We ran DFT-r2SCAN on VNiSi (F-43m) and found that its density of states within about 0.2 eV of the Fermi level is 1.145 states/eV per atom, its mean Fermi velocity is 1.453 10⁵ m/s, its spin polarisation near the Fermi level is 96.08 % and its largest spin moment on one atom is 0.936 μB.
We ran DFT-PBEsol on FeCoNi6 (P4/mmm) and found that its density is 9.224 g/cm³, its mean distance to the nearest neighbour is 2.454 Å, its lattice constant a is 3.475 Å, its lattice constant c is 6.962 Å and its mean distance from the Fe site to its 12 nearest neighbours is 2.463 Å.